Calculated properties

[DFT (PBE)] BP (boron phosphide) [P6_3/mmc, no. 194] (remark: doubtful: it includes the strain energy of another functional's geometry): relative energy vs. the sphalerite-type polymorph = 1231 meV atom⁻¹
[PET-OMat-S (machine-learned potential)] SiC (silicon carbide) [P-6m2, no. 187]: relative energy vs. the sphalerite-type polymorph = 1321 meV atom⁻¹
[DFT (PBE)] ZnSe [P63/mmc] (remark: doubtful: it includes the strain energy of another functional's geometry): relative energy vs. the sphalerite-type polymorph = 317.4 meV atom⁻¹